First-principles data

According to HSE06-D3//r2SCAN+rVV10, NMe3 adsorbed on Si(100)-(2×1), with one H on each dimer atom (non-dissociative adsorption, θ = 0.85 nm⁻²) (remark: not checked against measurements) has an energy of adsorption, negative when adsorption is favorable of -0.32 eV.